First-principles data

With DFT (r2SCAN), we obtain for an ordered alloy with chromium at a site fraction x = 1/8 on the titanium sublattice of TiN (titanium mononitride) (#225) (neutral Ti7CrN8 cell of symmetry Fm-3m, in tension along [100], other stresses relaxed) (remark: the structure may change to another form before the highest stress; the magnetic moment jumps along the path) a lateral strain in the [010] direction at 22.5% elongation of -3.0 % and a lateral strain in the [010] direction at 25% elongation of -3.2 %.
Calculations on an ordered alloy with sulfur at a site fraction x = 1/8 on the phosphorus sublattice of InP (indium(III) phosphide) (#216) (neutral In8P7S supercell, space group F-43m, uniaxial tension along [111], all other stress components relaxed) with DFT (r2SCAN) yield a strain perpendicular to both the pulling direction and [1-10] at 13.8% axial extension of -2.7 %, a strain perpendicular to both the pulling direction and [1-10] at 14.4% axial extension of -2.7 %, a strain perpendicular to both the pulling direction and [1-10] at 14.7% axial extension of -2.7 % and a strain perpendicular to both the pulling direction and [1-10] at 15% axial extension of -2.7 %.
With DFT (r2SCAN), we obtain for Y2O3 (yttrium(III) oxide) (#206) (bixbyite-type, [110] tensile loading, all other stress components relaxed) a strain perpendicular to both the pulling direction and [001] at 1% axial extension of -0.2 %, a strain perpendicular to both the pulling direction and [001] at 2.5% axial extension of -0.5 %, a strain perpendicular to both the pulling direction and [001] at 5% axial extension of -0.9 %, a strain perpendicular to both the pulling direction and [001] at 7.5% axial extension of -1.3 %, a strain perpendicular to both the pulling direction and [001] at 10% axial extension of -1.6 % and a strain perpendicular to both the pulling direction and [001] at 12.5% axial extension of -2.0 %.
With DFT (r2SCAN), we obtain for InAs (indium(III) arsenide) (#216) (stretched along [111] with all other stress components relaxed to a constant 4 GPa hydrostatic pressure, stress and strain in excess of their hydrostatic values) a lateral strain in the [1-10] direction at 25% elongation of -3.2 %.